Simulation summary

Task: estimate the rev-vdW-DF2//r2SCAN+rVV10 result for the reaction NMe2* → MeN=CH2* + H* (ligand's decomposition on a metal; following HNMe2 → NMe2* + H) on bare Ta(110) facet (1.23 nm² cell) (remark: not checked against measurements; the starting surface has a lower form).
Answer: reaction energy to the product, at the best site found -1.42 eV